Computed values

| crystal | system | functional | remark | change in transition-state energy from the clean surface, with both energies relative to the gas [eV] |
|---|---|---|---|---|
| reaction HCOOH* → COOH* + H* on Ru(0001) precovered with 1.3 hfac per nm² | 1.59 nm² cell, hfac: hexafluoroacetylacetonate | rev-vdW-DF2 | this method missed its lab check on clean surfaces' barriers; the clean surface's cell may differ in width | -0.11 |
| surface reaction SiH(CH3)3_ads → Si(CH3)3_ads + H_ads on Mo(110) with 2.9 × 10¹⁴ cm⁻² of preadsorbed (CH3)3CN | lateral cell area: 1.75 nm² | r²SCAN+rVV10//rev-vdW-DF2 | the same calculation in rev-vdW-DF2 missed its lab check on clean surfaces' barriers; the clean surface's value is doubtful; the saddle is mainly another motion than the bond's breaking; the clean surface's cell may differ in width | 0.37 |
| SiHCl2–H bond-breaking step SiH2Cl2* → SiHCl2* + H* on Si-terminated t-WSi2(112) with 9.6 CO nm⁻² preadsorbed | lateral cell area: 1.24 nm² | optB88-vdW//rev-vdW-DF2 | the same calculation in rev-vdW-DF2 missed its lab check on clean surfaces' barriers; the layer has a lower arrangement that the search missed; the surface itself rearranges; counts from the reactant's rearranged layer; the top may be too high, as its layer is in a higher form than the reactant's; the search may have missed a lower arrangement of the layer; may include a further rebuilding of the surface; the layer is metastable; only an estimate, as no saddle converged; it binds differently on the clean surface | 1.74 |
| H loss from adsorbed CH3CH2OH to give CH3CH2O* and H* on Ir(111) after preadsorption of 1.9 C5H5 per nm² | lateral cell area: 1.61 nm² | r²SCAN+rVV10//rev-vdW-DF2 | the same calculation in rev-vdW-DF2 missed its lab check on clean surfaces' barriers; the layer has a lower arrangement that the search missed; it binds differently on the clean surface; the clean surface's cell may differ in width | 0.06 |
| Si3H8* → SiH3SiHSiH3* + H* on Si-terminated C54-TiSi2(111) with 8.8 Br/nm² preadsorbed | lateral cell area: 1.36 nm² | RPBE//rev-vdW-DF2 | the layer has a lower arrangement that the search missed; the surface itself rearranges; counts from the reactant's rearranged layer; the top may be too high, as its layer is in a higher form than the reactant's; the search may have missed a lower arrangement of the layer; may include a further rebuilding of the surface; the layer is metastable; it binds differently on the clean surface; the clean surface's value is doubtful | 3.35 |
| the reaction H2* → 2 H* on Rh(211) precovered with 2.2 acac per nm² | 1.78 nm² cell, acac: acetylacetonate | r²SCAN+rVV10//rev-vdW-DF2 | the same calculation in rev-vdW-DF2 missed its lab check on clean surfaces' barriers; the slab's lower magnetic state isn't used; the clean surface's cell may differ in width | 0.46 |
| transfer of one hydrogen atom from Ni(CH2CHCH2)2* to the surface, leaving Ni(CH2CHCH2)(CH2CHCH)*, on NiSi(111) (Ni/Si-terminated, 1.7 preadsorbed CH2CHCH2/nm²) | lateral cell area: 1.16 nm² | rev-vdW-DF2 | this method missed its lab check on clean surfaces' barriers; the layer rearranges into a higher form than its reference, and a lower one may exist; it binds differently on the clean surface | 0.62 |
| reaction Ni(CH2CHCH2)(Cp)* → Ni(CH2CCH2)(Cp)* + H* on Ni-terminated δ-Ni2Si(100) (axes b < a < c) precovered with 2.9 N(CH3)2 per nm² | lateral cell area: 1.05 nm² | rev-vdW-DF2 | this method missed its lab check on clean surfaces' barriers; the layer rearranges into a higher form than its reference, and a lower one may exist; it binds differently on the clean surface | 1.52 |
| the reaction SiH2I2* → SiHI2* + H* on Si-terminated TaSi2(10-12) precovered with 7.9 CH3 per nm² | 1.53 nm² cell | r²SCAN+rVV10//rev-vdW-DF2 | the same calculation in rev-vdW-DF2 missed its lab check on clean surfaces' barriers; the layer has a lower arrangement that the search missed; the surface itself rearranges; the saddle is mainly another motion than the bond's breaking; it binds differently on the clean surface; the clean surface's value is doubtful | 1.21 |
| reaction Pt(CH3)3(Cp)* → Pt(CH3)2(Cp)* + CH3* on Si-terminated PtSi(011) (axes b < a < c) precovered with 3.8 N(CH3)2 per nm² | lateral cell area: 1.58 nm² | r²SCAN+rVV10//rev-vdW-DF2 | the same calculation in rev-vdW-DF2 missed its lab check on clean surfaces' barriers; it binds differently on the clean surface | 0.95 |
| transfer of one hydrogen atom from Si3H8* to the surface, leaving SiH3SiH2SiH2*, on CoSi(100) (Co/Si-terminated, 4.3 preadsorbed PF3/nm²) | lateral cell area: 1.17 nm² | optB88-vdW//rev-vdW-DF2 | the same calculation in rev-vdW-DF2 missed its lab check on clean surfaces' barriers; the clean surface's value is doubtful | 1.86 |
| reaction Ni(tmeda)Cl2* → Ni(tmeda)Cl* + Cl* on Al/Ni-terminated NiAl(110) precovered with 5.5 C2H5 per nm² | 1.64 nm² cell, tmeda: tetramethylethylenediamine | RPBE//rev-vdW-DF2 | the layer has a lower arrangement that the search missed; the saddle has no imaginary mode on a rigid slab; the layer rearranges into a higher form than its reference, and a lower one may exist; the search may have missed a lower arrangement of the layer; may be bound too weakly, as this method favours another spin; it binds differently on the clean surface | 1.35 |